PBEsol on HSE06 geometries gives a beryllium–aluminum defect pair (Be$_\text{B}$–Al$_\text{B}$) in h-BN in No. 194 (at the measured lattice, charge 0, spin 1/2, about C1 symmetry, nucleus: Be with 3 N at 1.54 to 1.59 Å, part of the defect, 1.59 Å from the atom with the most spin) an isotropic part of the beryllium-9 hyperfine coupling tensor of 3.91 MHz, a dipolar hyperfine coupling constant T of ⁹Be (A∥ = a$_{iso}$ + 2T) of -1.31 MHz, an e²qQ/h (⁹Be) of 2.25 MHz and an atomic spin population (Voronoi partitioning) of 0.010 electrons.
DFT-HSE06 predicts that a calcium–beryllium defect pair (Ca$_\text{Al}$–Be$_\text{Al}$) in wurtzite AlN in No. 186 (charge -1, spin 1/2, about C1 symmetry, nucleus: Be with 4 N at 1.79 to 1.82 Å, part of the defect, 1.79 Å from the atom with the most spin) has an isotropic part of the beryllium-9 hyperfine coupling tensor of 4.64 MHz, a dipolar hyperfine coupling constant T of ⁹Be (A∥ = a$_{iso}$ + 2T) of -0.98 MHz, an e²qQ/h (⁹Be) of 0.35 MHz, a nuclear quadrupole coupling asymmetry η of 0.37, an atomic spin population (Voronoi partitioning) of -0.008 electrons and a N$_{s}$↑ − N$_{s}$↓ in the atom's PAW sphere of -0.003 electrons.
DFT-HSE06 gives a nitrogen–beryllium defect pair (N$_\text{C}$–Be$_\text{C}$) in C in No. 227 (charge +1, spin 1, about C3v symmetry, nucleus: Be with 1 N at 1.59 Å and 3 C at 1.71 Å, part of the defect, 1.71 Å from the atom with the most spin) an isotropic part of the beryllium-9 hyperfine coupling tensor of 3.18 MHz, a dipolar hyperfine coupling constant T of ⁹Be (A∥ = a$_{iso}$ + 2T) of 1.89 MHz, an e²qQ/h (⁹Be) of -0.62 MHz, a nuclear quadrupole coupling asymmetry η of 0.00, an atomic spin population (Voronoi partitioning) of 0.224 electrons and a N$_{s}$↑ − N$_{s}$↓ in the atom's PAW sphere of -0.001 electrons.